DFT results

single H adatom per surface supercell on the Al-terminated (100) face of CsCl-structured NiAl, surface area per cell: 131 Å² by r2SCAN + Boltzmann transport (remark: this method missed its lab check on pure metals) => non-specularity 1 − p of electron scattering (0 if specular) 0.050, slope of film resistivity versus inverse thickness per surface, thick-film limit 0.56 μΩ cm nm, diffuse scattering cross section per defect 3.6 Å², excess ρ·t over the clean surface for a normalized defect density of 1 nm⁻² 0.40 μΩ cm nm
bcc W(100) with a thin Al₂O₃ capping layer made by melt-quenching, 50×10¹⁴ atoms/cm² in the layer, 2-sample average, 161 Å² lateral cell by PBEsol + Boltzmann transport (remark: the same calculation in r2SCAN missed its lab check; a learned potential made the layer; the bare face reconstructs in this cell) => non-specularity 1 − p of electron scattering (0 if specular) 0.820, slope of film resistivity versus inverse thickness per surface, thick-film limit 14.20 μΩ cm nm
fcc Ir(100) with a flat, clean surface, primitive surface cell by PBEsol + Boltzmann transport (remark: the same calculation in r2SCAN missed its lab check) => non-specularity 1 − p of electron scattering (0 if specular) 0.276, slope of film resistivity versus inverse thickness per surface, thick-film limit 2.02 μΩ cm nm, degree of diffuse electron scattering 1 - p without relaxation (0 when purely specular) 0.282, surface-scattering contribution to the resistivity–thickness product per surface, thick-film limit, for fully diffuse scattering (p = 0) 7.34 μΩ cm nm
thin melt-quenched Cu₂O film on fcc Cu(100), 38×10¹⁴ atoms/cm² in the layer, 2-sample average, 102 Å² lateral cell by LAK + Boltzmann transport (remark: the same calculation in r2SCAN missed its lab check; a learned potential made the layer) => non-specularity 1 − p of electron scattering (0 if specular) 0.772, slope of film resistivity versus inverse thickness per surface, thick-film limit 8.80 μΩ cm nm
I4/mmm Pt2Si(112) with one adsorbed N atom per cell, surface area per cell: 137 Å² by PBEsol + spin-orbit coupling + Boltzmann transport (remark: the same calculation in r2SCAN missed its lab check on pure metals) => non-specularity 1 − p of electron scattering (0 if specular) 0.870, dρ/d(1/t) per surface in the thick-film limit, averaged over transport directions 27.10 μΩ cm nm, surface-scattering contribution to the resistivity–thickness product per surface, thick-film limit, current along [111̄] 22.34 μΩ cm nm, surface-scattering contribution to the resistivity–thickness product per surface, thick-film limit, current along [11̄0] 31.87 μΩ cm nm, diffuse scattering cross section per defect 7.8 Å², excess ρ·t over the clean surface for a normalized defect density of 1 nm⁻² 2.43 μΩ cm nm
L12 Al3Li(111) under a thin melt-quenched SiO2 layer, layer of 38 atoms per nm², mean of 2 samples, 111 Å² surface cell by r2SCAN + Boltzmann transport (remark: this method missed its lab check on pure metals; a learned potential made the layer) => non-specularity 1 − p of electron scattering (0 if specular) 0.916, slope of film resistivity versus inverse thickness per surface, thick-film limit 13.26 μΩ cm nm
hcp Ru(10-13) with a flat, clean surface, cut with its top layer 0.20 Å above the next, primitive surface cell by PBEsol + Boltzmann transport (remark: the same calculation in r2SCAN missed its lab check) => non-specularity 1 − p of electron scattering (0 if specular) 0.609, dρ/d(1/t) per surface in the thick-film limit, averaged over transport directions 5.86 μΩ cm nm, surface-scattering contribution to the resistivity–thickness product per surface, thick-film limit, current along [12̄10] 3.17 μΩ cm nm, surface-scattering contribution to the resistivity–thickness product per surface, thick-film limit, current along [303̄2̄] 8.55 μΩ cm nm, degree of diffuse electron scattering 1 - p without relaxation (0 when purely specular) 0.629, surface-scattering contribution to the resistivity–thickness product per surface, thick-film limit, for fully diffuse scattering (p = 0) 9.62 μΩ cm nm
body-centred cubic molybdenum (211) surface carrying one nitrogen adatom per surface cell, surface area per cell: 146 Å² by LAK + Boltzmann transport (remark: the same calculation in r2SCAN missed its lab check) => non-specularity 1 − p of electron scattering (0 if specular) 0.557, dρ/d(1/t) per surface in the thick-film limit, averaged over transport directions 6.61 μΩ cm nm, surface-scattering contribution to the resistivity–thickness product per surface, thick-film limit, current along [11̄1̄] 5.87 μΩ cm nm, surface-scattering contribution to the resistivity–thickness product per surface, thick-film limit, current along [011̄] 7.34 μΩ cm nm, diffuse scattering cross section per defect 28.2 Å², excess ρ·t over the clean surface for a normalized defect density of 1 nm⁻² 3.34 μΩ cm nm